Task: estimate the DD-r2SCAN result for a nitrogen interstitial (N_i) in monoclinic HfO2 (most stable geometry for each charge state) (remark: the supercell may bias an open shell's anisotropy; not checked against measurements).
Answer: slope of the formation energy with tensile biaxial strain in the (001) plane (charge +2, Fermi level at the valence band top) -109 meV/% and slope of the formation energy with tensile strain under uniaxial stress along [100] (charge +2, Fermi level at the valence band top) 14 meV/%